Calculated properties

When Ga substituting for Si (3-fold site) in La2CuSi2 (C2/m) (1 in 12) is calculated with HSE06, the substitutional energy is 0.41 eV. We ran HSE06 on the point defect Cd_Al (next to 2 Ag and 10 Al) in Ag5Al6 (C2/m) (1 out of 18) (remark: doubtful: it includes the strain energy of another functional's geometry) and found that its substitutional energy is 0.57 eV. When the point defect Zn_Al in Ag2AlCu (P4mm) (1 out of 8) is calculated with optPBE-vdW (remark: doubtful: it includes the strain energy of another functional's geometry), the substitutional energy is 0.21 eV. We ran r²SCAN-L on the point defect S_N in C4MoNTi4 (R-3m) (1 out of 4) (remark: doubtful: it includes the strain energy of another functional's geometry) and found that its substitutional energy is 2.40 eV. When the point defect Fe_V in CaO5V2 (Pmmn) (1 out of 8) is calculated with r²SCAN+rVV10 (remark: not the ground state; doubtful: it includes the strain energy of another functional's geometry), the substitutional energy is 3.36 eV. We ran PET-OMat-S (machine-learned potential) on the point defect In_Al in AlAuLu (P31m) (1 out of 9) and found that its substitutional energy is 0.36 eV. We ran HSE06 on the point defect Zr_Nb in F4NbOTl (C2) (1 out of 4) (remark: doubtful: it includes the strain energy of another functional's geometry) and found that its substitutional energy is 1.16 eV. We ran HSE06 on the point defect Sb_Ti (15-fold site) in hexagonal pentatitanium trisilicide (1 out of 20) and found that its substitutional energy is 2.90 eV. When the point defect Ir_Pt in BaPt2Zn4 (P4_2/mnm) (1 out of 8) is calculated with PET-OMAD-S (machine-learned potential), the substitutional energy is 1.08 eV. When the point defect S_Se (site 7 of 8) in MoSe8Ta2W (P1) (1 out of 16) is calculated with rVV10, the substitutional energy is -0.70 eV. We ran vdW-DF2 on the point defect Cu_Ni in ILi2NiO6 (R3) (1 out of 4) (remark: doubtful: it includes the strain energy of another functional's geometry) and found that its substitutional energy is 1.08 eV. We ran HSE06 on the point defect Zn_Cu in CuS4Zr2 (I4_1/amd) (1 out of 4) (remark: doubtful: it includes the strain energy of another functional's geometry) and found that its substitutional energy is -0.07 eV. We ran HSE06+D3(BJ) on the point defect Br_Te (site 2 of 5) in SSb4Te5 (Pm) (1 out of 20) (remark: doubtful: it includes the strain energy of another functional's geometry) and found that its substitutional energy is -0.29 eV. When the point defect Co_Cu in BCuS2 (I-42d) (1 out of 8) is calculated with LDA (remark: doubtful: it includes the strain energy of another functional's geometry), the substitutional energy is 0.97 eV. We ran r2SCAN on the point defect Se_N (site 1 of 2) in tetragonal N3Nb4 (1 out of 15) and found that its substitutional energy is 4.12 eV. We ran r2SCAN on the point defect Sr_In in InPd3 (Pm-3m) (1 out of 8) and found that its substitutional energy is 0.48 eV. We ran HSE06 on the point defect Pt_Cd in rock-salt cadmium selenide (1 out of 27) (remark: doubtful: it includes the strain energy of another functional's geometry) and found that its substitutional energy is 0.88 eV. When P substituting for Se in zinc-blende HgSe (F-43m) (1 in 27) is calculated with PET-OMAD-S (machine-learned potential), the substitutional energy is 0.98 eV. We ran HSE06 on the point defect Sb_Mg in Cu2MgS4Si (Pmn2_1) (1 out of 4) (remark: doubtful: it includes the strain energy of another functional's geometry) and found that its substitutional energy is 4.48 eV. When Sr substituting for Ca in CaIrAl4Si2 (P4/mmm) (1 in 4) is calculated with r²SCAN+SOC, the substitutional energy is -0.11 eV. We ran MACE-MPA-0 (machine-learned potential) on the point defect Sb_Ge in Co3GeMn2 (P-3m1) (1 out of 6) and found that its substitutional energy is 0.66 eV. When the point defect Ti_Pd in cubic palladium diselenide (1 out of 8) is calculated with PBEsol, the substitutional energy is -1.62 eV. When the point defect I_Te (site 1 of 3) in AlBa2Te4 (P2_1/m) (1 out of 16) is calculated with MACE-MPA-0 (machine-learned potential), the substitutional energy is -0.84 eV. When the point defect Sc_In in CIn2La6O (Fm-3m) (1 out of 8) is calculated with PBEsol (remark: doubtful), the substitutional energy is 2.41 eV.